{"compound": "clean AlN(10-10)", "system": "surface Al atom (bonded to 3 N, and to Cl of the adsorbate; 0.1 Å below the adsorbate-free surface's top heavy atom; one of 2 alike) beside intact adsorbed Si2Cl6, surface coverage 1.08 nm⁻²", "method": "HSE06 ΔSCF on r2SCAN+rVV10 geometries", "remark": "its lab check passed, but had no case like this; its calibration, in a metal, may not carry over; at best metastable, as a reacted form is lower", "core-level Al 2p3/2 binding energy (from the vacuum level of the adsorbate-free surface, calibrated to one measured line) [eV]": 78.17}